Q: What does r2SCAN meta-GGA give for Au2TlPb3 (#115)?
A: The ρ is 12.07 g cm⁻³, the energy relative to competing phases is 37 meV/atom, the cohesive energy per atom is 2.95 eV atom⁻¹ and the DOS at EF is 0.47 per eV per atom.

Task: estimate the r2SCAN meta-GGA result for RbSm2CuSe4 (#63).
Answer: ρ 5.78 g cm⁻³ and energy relative to competing phases -25 meV/atom

When BaMg2Pb2 (P4/nmm) is measured, the density is 6.5 g/cm³ (CaBe2Ge2 type, measured density).
Task: estimate the r2SCAN meta-GGA result for BaMg2Pb2 (P4/nmm).
Answer: ρ 6.52 g cm⁻³, energy relative to competing phases -36 meV/atom, cohesive energy per atom 2.73 eV atom⁻¹ and DOS at EF 0.24 per eV per atom

Task: estimate the HSE06 hybrid DFT result for ThCl3 (#176).
Answer: ρ 4.85 g cm⁻³